BaAgSeF in P4/nmm, Mn on Ag's site, in the growth that favours it most
functional: r2SCAN with HSE06 band edges
remark: further charges may be stable
E_f(q = +1, EF = E_VBM): -0.95 eV

monoclinic BaAgBiTe3 in P21/m, monoclinic, holes
functional: HSE06 with spin–orbit coupling
600 K Seebeck coefficient when doped to 1e+21 carriers per cubic centimeter: 35 μV/K

rhombohedral Hf4MnIr2 in R-3m, rhombohedral
functional: r²SCAN
iridium electric field gradient (Vzz): -0.67 ×10²¹ V/m²
electric field gradient asymmetry η at the iridium nucleus: 0.00

rhombohedral As2Te2S in R-3m, rhombohedral
functional: r2SCAN with spin–orbit coupling
remark: The undoped crystal's own electrons and holes change the coefficient by 10 μV/K or more up to 10¹⁸ per cm³ at 600 K and up to 10¹⁹ at 900 K, and the second set's often at heavier doping and lower temperature too. Those values hang on the gap, and on giving electrons and holes the same relaxation time. r2SCAN usually makes a gap too narrow. HSE06 gives these bands a gap of 0.81 eV
undoped thermopower S at 300 K with relaxation time inversely proportional to the DOS: -956 μV/K